Computed values

Ga4P3As (space group Amm2) by GW (G₀W₀@PBEsol) => calculated electronic band gap 1.83 eV; vs lab value: GaP0.75As0.25 (alloy, F-43m): band gap = 2.12 eV (300 K, indirect, single-crystal epitaxial film, optical measurement)
GeSiO3 (space group R-3, rhombohedral) by GW (G₀W₀@PBE) => calculated electronic band gap 4.33 eV
TaNbO5 (space group Pm, monoclinic), +2% (010) biaxial strain by HSE06@PBE => calculated electronic band gap 3.91 eV
HgGeN2 (space group P-6m2, hexagonal), lattice parameters set to HgSiN2 values by vdW-DF => calculated electronic band gap 0.00 eV
CdSiSeTe2, atomically thin sheet, uniaxial strain of +0.5% in the sheet plane, transverse to the shortest primitive vector by PBE => calculated electronic band gap 0.00 eV
CoNi2Si6 (space group P-3m1, trigonal), -1.5% (0001) biaxial strain by PBEsol => calculated electronic band gap 0.00 eV
SnSiO4 (space group P63mc, hexagonal) by HSE03 => calculated electronic band gap 4.34 eV
HYO2 (space group Pmn21, orthorhombic) by WC => calculated electronic band gap 4.99 eV
CaIrS2O (space group Cmcm), at 5 GPa by r2SCAN0 => calculated electronic band gap 0.00 eV
rock-salt LiCl (space group Fm-3m) by GW (G₀W₀@PBE) => calculated electronic band gap 9.17 eV; vs lab value: band gap = 9.5 eV (rock-salt, approximate)
ScB3O6 (space group C2, monoclinic) by vdW-DF2 => calculated electronic band gap 3.94 eV
Ca2In3As3 (space group P4mm, tetragonal), uniaxially strained by -0.5% along [110] by r2SCAN => calculated electronic band gap 0.00 eV